| Compound | System | Functional | Remark | Result |
|---|---|---|---|---|
| C54 TiSi2(001) with one adsorbed Al atom per cell | 157 Å² surface cell, with a the shortest axis and c the longest | r2SCAN | the bare face reconstructs in this cell | mean Si-Al bond length between added atoms and the substrate 2.43 Å; mean Ti-Al bond length between added atoms and the substrate 3.03 Å |
| C54 TiSi2(001) under a thin melt-quenched Al2O3 layer | layer of 51 atoms per nm², mean of 2 samples, 157 Å² surface cell, with a the shortest axis and c the longest | r2SCAN | a learned potential made the layer; the bare face reconstructs in this cell | mean Si-Al bond length between added atoms and the substrate 2.62 Å; mean Si-O bond length between added atoms and the substrate 1.73 Å; mean Ti-Al bond length between added atoms and the substrate 2.95 Å; mean Ti-O bond length between added atoms and the substrate 2.02 Å |